{"compound": "zinc-blende CdS", "space_group": "F-43m", "system": "Fe on Cd's site", "method": "DD-RSH-CAM", "nearest-neighbor Fe-S distance (charge state +1) [angstrom]": 2.35, "displacement of Fe from the lattice site in charge state +1 [angstrom]": 0.01, "nearest-neighbor Fe-S distance (charge state 0) [angstrom]": 2.45, "displacement of Fe from the lattice site in charge state 0 [angstrom]": 0.03}
{"compound": "2H-WS2", "space_group": "P63/mmc", "system": "Fe on W's site", "method": "DD-RSH-CAM", "nearest-neighbor Fe-S distance (charge state 0) [angstrom]": 2.42, "displacement of Fe from the lattice site in charge state 0 [angstrom]": 0.02, "nearest-neighbor Fe-S distance (charge state -1) [angstrom]": 2.42, "displacement of Fe from the lattice site in charge state -1 [angstrom]": 0.05, "nearest-neighbor Fe-S distance (charge state -2) [angstrom]": 2.40, "displacement of Fe from the lattice site in charge state -2 [angstrom]": 0.04}